{"compound": "Tl2MnBr5", "space_group": "Cm, No. 8", "method": "r²SCAN+U+rVV10", "magnetisation μ0M [T]": 0.18}
{"compound": "Rb4CoSi2O7", "space_group": "P-1", "method": "r²SCAN+U", "magnetisation μ0M [T]": 0.13}